{"formula": "non-crystalline InGaZnO4", "case": "O atom (neighbours Ga at 1.91 Å (which has 4 O), Ga at 1.96 Å (5 O), Ga at 1.97 Å (3 O), In at 2.47 Å (6 O); 3.25 Å from the defect) at an O vacancy (charge 0; the missing O was bonded to 1 Ga and 3 Zn; nearest metals Ga at 1.5 Å, Zn at 1.5 Å, Zn at 2.6 Å, Zn at 2.7 Å and Ga at 3.6 Å)", "xc": "HSE06 ΔSCF on r2SCAN geometries", "remark": "not checked against measurements; a learned potential made the glass", "O 1s BE shift vs. mean O BE of the defect-free film [eV]": 0.11}